Calculated properties

Formula & Symmetry & System & Theory & Remark & Result \\
\hline
(010)-oriented monoclinic lanthanum orthoniobate surface & - & 5.7 Å film & PBE & - & EA 2.47 eV \\
C5HfNb2Ta2 & Imm2, orthorhombic & - & LDA (VWN) & - & density of electronic states g(E) within roughly 0.4 eV on either side of the Fermi level 0.316 states/eV per atom \\
LiCoF4 & P21/c & (010) surface, 4.8 Å film & WC & not the ground state & maximum site-projected spin moment 3.030 μB \\
Ge4SSe2Te & Pm, monoclinic & - & rev-vdW-DF2 & - & cell parameter a 4.458 Å; lattice parameter b 3.915 Å; unit-cell parameter c 11.08 Å \\